Computed values

Within PBEsol, LiSn2 (P4/mmm) is found to have a formation enthalpy of -0.24 eV per atom.
Nb2O7Te (C2) was studied in r²SCAN+D4, where its formation enthalpy equals -2.34 eV per atom.
Within r²SCAN+rVV10, CuNaTe (P21/m) is found to have a formation enthalpy of -0.57 eV per atom.
Within r²SCAN+rVV10, Cs2PoSe3 (Cm) is found to have a formation enthalpy of -0.83 eV per atom.
BiNaSn2Te4 (Cmmm) was studied in r²SCAN+rVV10, where its formation enthalpy equals -0.46 eV per atom.
ordered K0.75Na0.25H (R-3m) was studied in r²SCAN+rVV10, where its formation enthalpy equals -0.28 eV per atom.
Within r²SCAN+D4, Br2NbO2 (P-1) is found to have a formation enthalpy of -1.88 eV per atom.
Within r²SCAN+rVV10, SnClF (Pnma) is found to have a formation enthalpy of -1.84 eV per atom.